First-principles data

At the r2SCAN+rVV10 level, NaLi2Zn3P3 (Imm2) shows a largest coupling of a longitudinal thickness vibration of 16.2 %, a largest longitudinal piezoelectric strain coefficient of 27.8 pC/N, a largest longitudinal piezoelectric stress coefficient of 1.69 C/m², a largest longitudinal piezoelectric voltage coefficient of 133.0 mV m/N, a hydrostatic piezoelectric coefficient of 3.1 pC/N and a largest piezoelectric shear coefficient of 58.1 pC/N. According to r²SCAN, K4Nb3SbO12 (R3m) has a largest coupling of a longitudinal thickness vibration of 19.0 %, a largest longitudinal piezoelectric strain coefficient of 20.4 pC/N, a largest longitudinal piezoelectric stress coefficient of 4.62 C/m², a largest transverse coefficient e31,f of a clamped film of 2.60 C/m², a largest longitudinal piezoelectric voltage coefficient of 48.0 mV m/N and a largest harvesting figure e31,f²/ε of 15.8 GPa. According to r2SCAN+rVV10, Ba2CaBr3Cl3 (P-62m) has a largest coupling of a longitudinal thickness vibration of 10.6 %, a largest longitudinal piezoelectric strain coefficient of 46.5 pC/N, a largest longitudinal piezoelectric stress coefficient of 0.82 C/m², a largest longitudinal piezoelectric voltage coefficient of 263.2 mV m/N, a hydrostatic piezoelectric coefficient of 0.0 pC/N and a largest piezoelectric shear coefficient of 93.1 pC/N. According to r²SCAN, SrZnOS (P6_3mc) has a largest coupling of a longitudinal thickness vibration of 1.8 %, a largest longitudinal piezoelectric strain coefficient of 8.2 pC/N, a largest longitudinal piezoelectric stress coefficient of 0.44 C/m², a largest transverse coefficient e31,f of a clamped film of 0.60 C/m², a largest longitudinal piezoelectric voltage coefficient of 94.2 mV m/N and a largest harvesting figure e31,f²/ε of 4.5 GPa. According to r2SCAN+rVV10, Rb2TiOCl4 (P4mm) has a largest coupling of a longitudinal thickness vibration of 21.5 %, a largest longitudinal piezoelectric strain coefficient of 23.8 pC/N, a largest longitudinal piezoelectric stress coefficient of 0.62 C/m², a largest transverse coefficient e31,f of a clamped film of 0.24 C/m², a largest longitudinal piezoelectric voltage coefficient of 436.1 mV m/N and a largest harvesting figure e31,f²/ε of 1.2 GPa. At the r²SCAN level, CaAl2S4 (I-4) shows a largest coupling of a longitudinal thickness vibration of 10.4 %, a largest longitudinal piezoelectric strain coefficient of 30.9 pC/N, a largest longitudinal piezoelectric stress coefficient of 0.73 C/m², a largest transverse coefficient e31,f of a clamped film of 1.45 C/m², a largest longitudinal piezoelectric voltage coefficient of 257.4 mV m/N and a largest harvesting figure e31,f²/ε of 19.4 GPa. According to r²SCAN, BaNbVO6 (Pc) has a largest coupling of a longitudinal thickness vibration of 16.2 %, a largest longitudinal piezoelectric strain coefficient of 33.4 pC/N, a largest longitudinal piezoelectric stress coefficient of 1.58 C/m², a largest transverse coefficient e31,f of a clamped film of 1.69 C/m², a largest longitudinal piezoelectric voltage coefficient of 193.7 mV m/N and a largest harvesting figure e31,f²/ε of 19.8 GPa. According to r²SCAN, BiGaO3 (Pc) has a largest coupling of a longitudinal thickness vibration of 25.4 %, a largest longitudinal piezoelectric strain coefficient of 47.4 pC/N, a largest longitudinal piezoelectric stress coefficient of 3.60 C/m², a largest transverse coefficient e31,f of a clamped film of 3.14 C/m², a largest longitudinal piezoelectric voltage coefficient of 126.2 mV m/N and a largest harvesting figure e31,f²/ε of 27.7 GPa. At the r²SCAN level, NaSH·H2O (Cc) shows a largest coupling of a longitudinal thickness vibration of 14.0 %, a largest longitudinal piezoelectric stress coefficient of 0.44 C/m², a largest transverse coefficient e31,f of a clamped film of 0.42 C/m², a largest harvesting figure e31,f²/ε of 4.3 GPa and a largest coupling of a shear thickness vibration of 16.3 %. At the r2SCAN+rVV10 level, Cu2ZnCl4 (I-42m) shows a largest coupling of a longitudinal thickness vibration of 4.5 %, a largest longitudinal piezoelectric strain coefficient of 12.4 pC/N, a largest longitudinal piezoelectric stress coefficient of 0.35 C/m², a largest transverse coefficient e31,f of a clamped film of 0.35 C/m², a largest longitudinal piezoelectric voltage coefficient of 211.4 mV m/N and a largest harvesting figure e31,f²/ε of 2.2 GPa. According to r²SCAN, TbBiNb2O8 (C2) has a largest coupling of a longitudinal thickness vibration of 0.6 %, a largest longitudinal piezoelectric strain coefficient of 6.8 pC/N, a largest longitudinal piezoelectric stress coefficient of 0.59 C/m², a largest transverse coefficient e31,f of a clamped film of 1.15 C/m², a largest longitudinal piezoelectric voltage coefficient of 26.4 mV m/N and a largest harvesting figure e31,f²/ε of 5.8 GPa. According to r²SCAN, Ba3Ce2O7 (Cmc2_1) has a largest coupling of a longitudinal thickness vibration of 0.4 %, a largest longitudinal piezoelectric strain coefficient of 4.8 pC/N, a largest longitudinal piezoelectric stress coefficient of 0.39 C/m², a largest transverse coefficient e31,f of a clamped film of 0.55 C/m², a largest longitudinal piezoelectric voltage coefficient of 16.7 mV m/N and a largest harvesting figure e31,f²/ε of 1.0 GPa. At the r²SCAN level, Sr(OH)F (Pmn21) shows a largest coupling of a longitudinal thickness vibration of 0.2 %, a largest longitudinal piezoelectric strain coefficient of 8.0 pC/N, a largest longitudinal piezoelectric stress coefficient of 0.10 C/m², a largest longitudinal piezoelectric voltage coefficient of 122.0 mV m/N, a hydrostatic piezoelectric coefficient of 0.1 pC/N and a largest piezoelectric shear coefficient of 12.2 pC/N. At the r²SCAN level, SrCaNF (R3m) shows a largest coupling of a longitudinal thickness vibration of 3.4 %, a largest longitudinal piezoelectric strain coefficient of 11.9 pC/N, a largest longitudinal piezoelectric stress coefficient of 0.80 C/m², a largest transverse coefficient e31,f of a clamped film of 0.65 C/m², a largest longitudinal piezoelectric voltage coefficient of 65.4 mV m/N and a largest harvesting figure e31,f²/ε of 2.3 GPa. According to r2SCAN+rVV10, Hg(OH)F (Pmn2_1) has a largest coupling of a longitudinal thickness vibration of 0.8 %, a largest longitudinal piezoelectric strain coefficient of 9.0 pC/N, a largest longitudinal piezoelectric stress coefficient of 0.28 C/m², a largest transverse coefficient e31,f of a clamped film of 0.45 C/m², a largest longitudinal piezoelectric voltage coefficient of 67.7 mV m/N and a largest harvesting figure e31,f²/ε of 1.6 GPa. At the r2SCAN+rVV10 level, rhombohedral CsPbF3 shows a largest coupling of a longitudinal thickness vibration of 9.1 % and a largest longitudinal piezoelectric stress coefficient of 0.75 C/m². At the r²SCAN level, ordered Ba0.5Ca0.5F2 (Cmc2_1) shows a largest coupling of a longitudinal thickness vibration of 4.5 %, a largest longitudinal piezoelectric strain coefficient of 20.8 pC/N, a largest longitudinal piezoelectric stress coefficient of 0.42 C/m², a largest transverse coefficient e31,f of a clamped film of 0.48 C/m², a largest longitudinal piezoelectric voltage coefficient of 233.9 mV m/N and a largest harvesting figure e31,f²/ε of 2.7 GPa. According to r²SCAN, Na3AsS4 (P-42_1c) has a largest coupling of a longitudinal thickness vibration of 6.2 %, a largest longitudinal piezoelectric stress coefficient of 0.46 C/m², a largest transverse coefficient e31,f of a clamped film of 0.70 C/m² and a hydrostatic piezoelectric coefficient of 0.0 pC/N. According to r2SCAN+rVV10, ordered K2.5Na0.5OCl (Amm2) has a largest coupling of a longitudinal thickness vibration of 2.0 %, a largest longitudinal piezoelectric strain coefficient of 13.6 pC/N, a largest longitudinal piezoelectric stress coefficient of 0.31 C/m², a largest transverse coefficient e31,f of a clamped film of 0.40 C/m², a largest longitudinal piezoelectric voltage coefficient of 128.4 mV m/N and a largest harvesting figure e31,f²/ε of 1.6 GPa. At the r2SCAN+rVV10 level, ordered K0.5Na0.5NbO3 (R3) shows a largest coupling of a longitudinal thickness vibration of 49.1 %, a largest longitudinal piezoelectric stress coefficient of 7.63 C/m², a largest transverse coefficient e31,f of a clamped film of 13.41 C/m², a largest harvesting figure e31,f²/ε of 110.7 GPa, a hydrostatic piezoelectric coefficient of 17.8 pC/N and a least principal strain coefficient in a field along the polar axis of 2.6 pC/N. According to r²SCAN, Dy3CuGeSe7 (P6_3) has a largest coupling of a longitudinal thickness vibration of 21.3 %, a largest longitudinal piezoelectric strain coefficient of 61.0 pC/N, a largest longitudinal piezoelectric stress coefficient of 1.49 C/m², a largest transverse coefficient e31,f of a clamped film of 1.54 C/m², a largest longitudinal piezoelectric voltage coefficient of 243.7 mV m/N and a largest harvesting figure e31,f²/ε of 12.5 GPa. At the r²SCAN level, alpha-BeO shows a largest coupling of a longitudinal thickness vibration of 0.2 %, a largest longitudinal piezoelectric strain coefficient of 0.6 pC/N, a largest longitudinal piezoelectric stress coefficient of 0.26 C/m², a largest transverse coefficient e31,f of a clamped film of 0.21 C/m², a largest longitudinal piezoelectric voltage coefficient of 9.8 mV m/N and a largest harvesting figure e31,f²/ε of 0.7 GPa. At the r²SCAN level, Cd(OH)F (Pmn2_1) shows a largest coupling of a longitudinal thickness vibration of 1.0 %, a largest longitudinal piezoelectric strain coefficient of 5.2 pC/N, a largest longitudinal piezoelectric stress coefficient of 0.27 C/m², a largest transverse coefficient e31,f of a clamped film of 0.29 C/m², a largest longitudinal piezoelectric voltage coefficient of 78.9 mV m/N and a largest harvesting figure e31,f²/ε of 1.3 GPa. At the r2SCAN+rVV10 level, Na3AsS3 (P2_13) shows a largest coupling of a longitudinal thickness vibration of 0.2 %, a largest longitudinal piezoelectric strain coefficient of 2.5 pC/N, a largest longitudinal piezoelectric stress coefficient of 0.08 C/m², a largest transverse coefficient e31,f of a clamped film of 0.08 C/m², a largest longitudinal piezoelectric voltage coefficient of 30.6 mV m/N and a largest harvesting figure e31,f²/ε of 0.1 GPa. According to r2SCAN+rVV10, Na3SCl (R3c) has a largest coupling of a longitudinal thickness vibration of 2.9 %, a largest longitudinal piezoelectric strain coefficient of 9.2 pC/N, a largest longitudinal piezoelectric stress coefficient of 0.21 C/m², a largest longitudinal piezoelectric voltage coefficient of 149.2 mV m/N, a hydrostatic piezoelectric coefficient of 8.6 pC/N and a largest piezoelectric shear coefficient of 7.4 pC/N. At the r²SCAN level, ordered Cs0.2Na0.2Li0.6Cl (Pm) shows a largest coupling of a longitudinal thickness vibration of 28.5 %, a largest longitudinal piezoelectric strain coefficient of 74.9 pC/N, a largest longitudinal piezoelectric stress coefficient of 0.71 C/m², a largest transverse coefficient e31,f of a clamped film of 0.70 C/m², a largest longitudinal piezoelectric voltage coefficient of 626.1 mV m/N and a largest harvesting figure e31,f²/ε of 5.8 GPa. According to r²SCAN, SeO2 (Pmc21) has a largest coupling of a longitudinal thickness vibration of 25.9 %, a largest longitudinal piezoelectric strain coefficient of 43.3 pC/N, a largest longitudinal piezoelectric stress coefficient of 0.87 C/m², a largest transverse coefficient e31,f of a clamped film of 0.60 C/m², a largest longitudinal piezoelectric voltage coefficient of 430.3 mV m/N and a largest harvesting figure e31,f²/ε of 2.8 GPa.